Calculated properties

La3Rh2B2N3 (space group I4/mmm, no. 139) by DFT-r2SCAN → modulus of rigidity (G) 72 GPa, modulus of elasticity 187 GPa
ZrAsSe (space group Immm, no. 71) by DFT-r2SCAN → modulus of rigidity (G) 67 GPa, modulus of elasticity 165 GPa